Calculated properties

[DFT (PBEsol)] infinite-layer CuCaO2: max. Γ phonon freq. (computed cell) = 599.0 1/cm
[DFT (r2SCAN)] Mn3Al2Zr in P4/mmm, no. 123: net magnetic moment μ = 1.56 μB/atom
[PET-OMat-S (machine-learned potential)] HgCu2GeS3Te in Cm, no. 8: Debye temperature derived from elastic moduli = 240.0 K
[vdW-DF] In3AuBi4 in I-42m: lowest zone-center optical phonon frequency (negative if imaginary) = 16.25 1/cm
[AM05] NiIrBaAs2 in I-4m2, no. 119: atomic volume = 20.2 Å³/atom
[HSE06+D3(BJ)] WNbSSe3 in P3m1, no. 156, at 4 GPa: atomic volume = 18.1 Å³/atom
[DFT (PBEsol)] HgCd2S2Te in P3m1, no. 156: lowest zone-center optical phonon frequency (negative if imaginary) = 21.30 1/cm
[DFT (PBEsol)] SnInAg2Ba in I-4m2, no. 119 (remark: without LO-TO splitting): highest-frequency Γ mode without LO–TO splitting = 141 1/cm